First-principles data

At the HSE06 ΔSCF on r²SCAN+rVV10 geometries level, a C atom (in C10H10O3Sc; bonded to H and 2 C; C-C 1.35 to 1.47 Å) of the adsorbed product of the step O-Sc(C5H5)2* + O3 → O-Sc(C5H5)(C5H5O3)* (earlier: ScCp3 binds at O-H and loses Cp as CpH) on α-cristobalite SiO2(101) with 4.9 single silanols per nm² (coverage 0.61 per nm²) (remark: its lab check passed, but had no case like this; the product may have lower forms) shows a C 1s core-level binding energy (CLBE, from the surface's pre-adsorption vacuum level, aligned to one measured peak) of 289.98 eV. At the PBEsol ΔSCF on r²SCAN+rVV10 geometries level, a C atom (bonded to 3 H and N; one of 4 alike) of intact adsorbed SiMe2(NMe2)2 on fluorinated (001)-oriented m-HfO2 slab with 7.6 bridge-bonded F atoms per nm² (surface concentration Γ = 0.95 nm⁻²) (remark: its lab check passed, but had no case like this; one of several forms of this termination; the surface is metastable, as it has a lower form) shows a C 1s core-level binding energy (CLBE, from the surface's pre-adsorption vacuum level, aligned to one measured peak) of 291.24 eV. At the RPBE ΔSCF on r²SCAN+rVV10 geometries level, a C atom (in C6MoO5; bonded to Mo, and to 2 Si and 2 Ti of the surface) of reacted Mo(CO)6 (split into C6MoO5 (on Si and Ti) and O (on Si and Ti)) on clean C54-TiSi2(001) (surface concentration Γ = 0.64 nm⁻²) (remark: its lab check passed, but had no case like this; the thin slab distorts; the surface is metastable, as it has a lower form; other products may be lower) shows a C 1s BE (vs. EF, one-point calibration to experiment) of 282.88 eV. At the HSE06 ΔSCF on r²SCAN+rVV10 geometries level, a C atom (bonded to 3 H and C; one of 3 alike) of intact adsorbed NEt3 on ZrO2(-111) (monoclinic, hydroxylated, bridging OH at 4.5 nm⁻²) (surface concentration Γ = 0.75 nm⁻²) (remark: its lab check passed, but had no case like this) shows a C 1s core-level binding energy (CLBE, from the surface's pre-adsorption vacuum level, aligned to one measured peak) of 290.03 eV. According to PBEsol ΔSCF on r²SCAN+rVV10 geometries, a C atom (bonded to H and 2 C, and to Mo of the surface; one of 2 alike) of intact adsorbed CoCp2 on clean (110) surface of molybdenum (surface concentration Γ = 0.89 nm⁻²) (remark: its lab check passed, but had no case like this; partly dissociated, with a bond stretched by over 18%) has a C 1s BE (vs. EF, one-point calibration to experiment) of 283.82 eV. At the PBEsol ΔSCF on r²SCAN+rVV10 geometries level, a C atom (bonded to O and Co) of intact adsorbed CoCp(CO)2 on bare AlN(10-10) (coverage 1.08 per nm²) (remark: its lab check passed, but had no case like this; less sure, as electrons probably drifted into a level that the hole pulls down) shows a C 1s core-level binding energy (CLBE, from the surface's pre-adsorption vacuum level, aligned to one measured peak) of 291.96 eV. At the RPBE ΔSCF on r²SCAN+rVV10 geometries level, a C atom (bonded to O and Cr; one of 3 alike) of intact adsorbed Cr(CO)6 on O-precovered Ru(0001) (0.25 ML, hcp sites, 2×2) (surface concentration Γ = 0.99 nm⁻²) (remark: its lab check passed, but had no case like this; at best metastable, as a reacted form is lower) shows a C 1s BE (vs. EF, one-point calibration to experiment) of 286.05 eV. According to r²SCAN ΔSCF on r²SCAN+rVV10 geometries, a C atom (in C12H9Co2O6; bonded to C and 2 Co, and to Si of the surface) of reacted dicobalt hexacarbonyl tert-butylacetylene (split into C12H9Co2O6 (on N and Si) and H (on N)) on bare β-Si3N4(0001) (coverage 0.67 per nm²) (remark: its lab check passed, but had no case like this; the surface is metastable, as it has a lower form; other products may be lower) has a C 1s core-level binding energy (CLBE, from the surface's pre-adsorption vacuum level, aligned to one measured peak) of 288.83 eV. According to HSE06 ΔSCF on r²SCAN+rVV10 geometries, a C atom (bonded to 4 C; one of 2 alike) of intact adsorbed 2,2,6,6-tetramethyl-3,5-heptanedione (enol) on amorphous Al2O3 with a surface OH density of 7.2 nm⁻² (surface concentration Γ = 0.45 nm⁻²) (remark: its lab check passed, but had no case like this; one small patch, and a learned potential made the glass; the surface is metastable, as it has a lower form) has a C 1s core-level binding energy (CLBE, from the surface's pre-adsorption vacuum level, aligned to one measured peak) of 290.91 eV. According to r²SCAN ΔSCF on r²SCAN+rVV10 geometries, a C atom (bonded to H, 2 C and Pt, and to Co of the surface; one of 2 alike) of intact adsorbed Pt(MeCp)Me3 on clean (0001) surface of cobalt (surface concentration Γ = 1.19 nm⁻²) (remark: its lab check passed, but had no case like this; at best metastable, as a reacted form is lower) has a C 1s BE (vs. EF, one-point calibration to experiment) of 284.54 eV. At the r²SCAN ΔSCF on r²SCAN+rVV10 geometries level, a C atom (bonded to 3 H and O; one of 4 alike) of intact adsorbed Sn(OMe)4 on clean (111) surface of copper (surface concentration Γ = 1.14 nm⁻²) (remark: its lab check passed, but had no case like this; partly dissociated, with a bond stretched by over 18%; the hole is probably overscreened in this small cell; a charge-transfer final state, so the main line may lie higher) shows a C 1s BE (vs. EF, one-point calibration to experiment) of 286.29 eV. At the HSE06 ΔSCF on r²SCAN+rVV10 geometries level, a C atom (bonded to 3 H and N; one of 4 alike) of intact adsorbed SiMe2(NMe2)2 on pristine GaAs(110) (surface concentration Γ = 0.74 nm⁻²) (remark: its lab check passed, but had no case like this) shows a C 1s core-level binding energy (CLBE, from the surface's pre-adsorption vacuum level, aligned to one measured peak) of 290.94 eV.